Simulation summary

Sn4S5 [I4/m] by MACE-MPA-0 (machine-learned potential) => formation energy -0.37 eV per atom
InGa3Te2S2 [Pm] by r²SCAN+D3(BJ) => formation energy -0.50 eV per atom
MgCd2Y3Cu3 [Amm2] by OFR2 => formation energy -0.30 eV per atom
Au8Ag3Al2 [Cmmm] by MACE-MPA-0 (machine-learned potential) => formation energy -0.14 eV per atom
Ca2Ag [I4/mcm] by PET-OMAD-S (machine-learned potential) => formation energy -0.22 eV per atom
Cs4H3Br [Pmmm] by MS2 (remark: doubtful: it includes the strain energy of another functional's geometry) => formation energy -0.66 eV per atom
RhPt2Sn4 [R-3m] by GGA-PBEsol => formation energy -0.50 eV per atom
K2Ir2TeSe3 [Cm] by r²SCAN => formation energy -0.72 eV per atom
CrIr5 [Cmmm] by r²SCAN (remark: doubtful: it includes the strain energy of another functional's geometry) => formation energy -0.14 eV per atom
Zr5Ta3C4 [Cm] by LDA (remark: doubtful: it includes the strain energy of another functional's geometry) => formation energy -0.59 eV per atom
Ba4InGa3Bi4 [P3m1] by r²SCAN => formation energy -0.74 eV per atom
SnSiO4 [P63] by GGA-PBEsol => formation energy -2.03 eV per atom
Pt6In8Si [R-3] by r²SCAN => formation energy -0.57 eV per atom
Sr3CaPt2Cu2Al8 [Cm] by HSE06 => formation energy -0.59 eV per atom
Sr2Ni4Mg5Zn [Cmmm] by PET-OMat-S (machine-learned potential) => formation energy -0.10 eV per atom
ordered PdSe0.875S0.125 [P1] by r²SCAN => formation energy -0.40 eV per atom